Q: What does rev-vdW-DF2 give for solid C8H20Sb2 (SMILES C[CH2][Sb]([CH2]C)[Sb]([CH2]C)[CH2]C) (molecular crystal, space group P21/c, 4 formula units per primitive cell) (remark: the crystal's bond lengths may be wrong, to judge by measurements; the crystal's structure is less sure, from a coarse mesh)?
A: The mean Sb-Sb bond length is 3.045 Å, the mean Sb-C bond length is 2.216 Å, the shortest intermolecular Sb-Sb contact is 3.07 Å, the shortest intermolecular Sb-C contact is 3.71 Å and the shortest intermolecular Sb-H contact is 3.20 Å.